First-principles data

HCOOH on (CH3)3CN-precovered Mo(110) (1.7 (CH3)3CN/nm²), 1.75 nm² cell by rev-vdW-DF2 → shortest O-Mo distance (adsorbate O, surface Mo) 2.15 Å, shortest C-Mo distance (adsorbate C, surface Mo) 2.21 Å, maximum O–C bond distance in the adsorbate 1.48 Å, C-H bond length of the adsorbed species 1.10 Å, O-H bond length of the adsorbed species 0.98 Å